DFT results

Compound  System  Method  Remark  Log10 of the equilibrium fractional coverage by the intact molecule, ignoring reactions (250 °C)
amorphous Si$_3$N$_4$ with surface densities of 4.3 NH$_2$ and 4.3 NH per nm²  Mo(C6H6)2 adsorbed on a full inhibitor layer of acetic acid (bound by AcOH + NH2* → C2H3O2* + NH3; 4.3 per nm²), 1.16 nm² periodic slab, gas held at 10 Pa  transition-state theory on HSE06-D3(BJ)//r²SCAN+rVV10  not checked against measurements; a structure isn't fully relaxed; one patch of a glass that a learned potential made; the slab has a lower form; with estimated vibrations  -6.1
methyl-terminated amorphous SiO$_2$ with residual OH (2.8 Si-CH$_3$ and 1.4 OH per nm²), a model of SiOCH  butyltrihydroxysilane adsorbed, 1.45 nm² periodic slab, gas held at 10 Pa  transition-state theory on r²SCAN+rVV10  not checked against measurements; one patch of a glass that a learned potential made; the slab may have a lower form  -5.8
bare W(110)  HfCl4 adsorbed on a full inhibitor layer of 1,3-diisopropylimidazol-2-ylidene (bound by IiPr → C9H15N2* + ½ H2; 1.3 per nm²), less one molecule per cell,, 1.48 nm² cell, gas at 10 Pa  transition-state theory on optB88-vdW//r²SCAN+rVV10  not checked against measurements; with estimated vibrations  0.0
bare TiN(100) slab  1,2-ethanedithiol adsorbed, 1.16 nm² periodic slab, gas held at 10 Pa  transition-state theory on optB88-vdW//r²SCAN+rVV10  not checked against measurements; its electronic state is in doubt  -2.3
bare Ru(0001) surface  tricarbonyl(trimethylenemethane)ruthenium adsorbed on a full inhibitor layer of aniline (bound by aniline → C6H6N* + ½ H2; 1.9 per nm²), 1.57 nm² periodic slab, gas held at 10 Pa  transition-state theory on r²SCAN+rVV10  not checked against measurements; with estimated vibrations  0.0